titanium ditelluride (TiTe2) (P63mc), at the lattice parameters of ZrTe2
functional: rev-vdW-DF2
average DOS within approximately ±0.2 eV of the Fermi level: 0.574 states/eV per atom

Y4CdAuZn2 (Pmm2), (100) biaxial strain, ε = +1.5%
functional: PBEsol
average DOS within approximately ±0.2 eV of the Fermi level: 0.899 states/eV per atom
strain-induced change in total energy: 2.699 meV per atom
average in-plane normal stress (+ tensile, − compressive): 1.312 GPa

SrNbS3 (Pm-3m)
functional: HISS
average DOS within approximately ±0.2 eV of the Fermi level: 0.222 states/eV per atom

TiNi2Si6 (P-3m1), (0001) biaxial strain, ε = -3%
functional: TASK
average DOS within approximately ±0.2 eV of the Fermi level: 0.291 states/eV per atom

Co2PtNi4 (Imm2)
functional: PBEsol
average DOS within approximately ±0.2 eV of the Fermi level: 1.159 states/eV per atom
spin polarization near the Fermi level: -71.10 %
maximum site-projected spin moment: 1.797 μ_B

In3As2Sb (P-3m1), uniaxially strained by -1.2% along [0001]
functional: r²SCAN+D3(BJ)
average DOS within approximately ±0.2 eV of the Fermi level: 0.442 states/eV per atom

B2 NiHf
functional: r2SCAN
average DOS within approximately ±0.2 eV of the Fermi level: 0.816 states/eV per atom
Fermi-surface average of vF: 5.056 10⁵ m/s
relative energy E_rel (reference: P31m structure): 6.880 meV per atom

Mn3FeAl4 (P4/mmm), uniaxially strained by -1.5% along [001]
functional: PBEsol
average DOS within approximately ±0.2 eV of the Fermi level: 0.768 states/eV per atom
spin polarization near the Fermi level: -64.22 %
maximum site-projected spin moment: 2.010 μ_B
MCA energy (positive for easy-axis anisotropy): 0.105 meV per atom
Ku: 1.385 MJ/m³
atomic orbital magnetic moment (most magnetic element): 0.046 μ_B

Mn4GaPb3 (R3)
functional: PBEsol
average DOS within approximately ±0.2 eV of the Fermi level: 0.835 states/eV per atom
spin polarization near the Fermi level: -47.80 %
maximum site-projected spin moment: 2.837 μ_B

MgZnGaAl2 (I4mm)
functional: LDA
average DOS within approximately ±0.2 eV of the Fermi level: 0.238 states/eV per atom

Ir4Cd3Si (I4/mmm)
functional: r2SCAN
average DOS within approximately ±0.2 eV of the Fermi level: 0.316 states/eV per atom
Voigt–Reuss–Hill shear modulus: 49.14 GPa
Young's modulus (Voigt–Reuss–Hill average): 136.2 GPa
elastic stiffness c11: 306.2 GPa
elastic stiffness c12: 138.4 GPa
elastic stiffness c13: 167.2 GPa

Ta5Pd2 (I4/mmm), uniaxial strain ∥ [100]: +3.6%, transverse dimensions constant
functional: PBEsol
average DOS within approximately ±0.2 eV of the Fermi level: 0.884 states/eV per atom
longitudinal stress in uniaxial tension (+) or compression (−): 9.323 GPa